Task: estimate the PBEsol result for InAlO3 [R-3] (remark: without LO-TO splitting).
Answer: ω_max(Γ) 666 cm⁻¹

Task: estimate the Tersoff (force field) result for tetragonal Ge5Si [No. 119] (+1.6% biaxial strain in the (001) plane).
Answer: atomic volume 22.6 Å3/atom

Task: estimate the MACE-MPA-0 (machine-learned potential) result for orthorhombic TaTiW2 [No. 44].
Answer: atomic volume 16.6 Å3/atom

Task: estimate the HISS result for MoAs [P4/nmm].
Answer: wavenumber of the lowest-lying optical phonon at the Brillouin zone centre (negative if imaginary) 139.6 cm⁻¹

Task: estimate the HSE06 result for tetragonal Mo3O12W [No. 75].
Answer: density 4.970 g/cm^3, average nearest-neighbor distance ⟨d_NN⟩ 1.783 angstrom, lattice constant a 5.167 angstrom, c-axis lattice parameter 8.306 angstrom, mean nearest-neighbour (NN) distance of tungsten for a coordination number of 5 1.851 angstrom and mean nearest-neighbour (NN) distance of molybdenum for a coordination number of 5 1.840 angstrom

Q: What does PBEsol give for tetragonal CSnSr [No. 129]?
A: The resistivity–mean free path product in the basal plane is 30.07 10⁻¹⁶ Ω m², the product of resistivity and electron mean free path along the c direction is 31.73 10⁻¹⁶ Ω m², the ν (Hill average) is 0.217, the aggregate compressional wave velocity V_P is 4.352 km/s, the speed of sound (shear waves, polycrystal) is 2.617 km/s and the Debye temperature derived from elastic moduli is 306.2 K.

Q: What does LDA give for cubic Ba2GeO6Ti [No. 225]?
A: The ν (Hill average) is 0.238, the aggregate compressional wave velocity V_P is 7.267 km/s, the speed of sound (shear waves, polycrystal) is 4.263 km/s and the Debye temperature derived from elastic moduli is 615.3 K.

Task: estimate the HSE06 result for monoclinic Cu4GeHg2S8Si [No. 6] (+1% uniaxial strain along [100]).
Answer: wavenumber of the lowest-lying optical phonon at the Brillouin zone centre (negative if imaginary) 36.92 cm⁻¹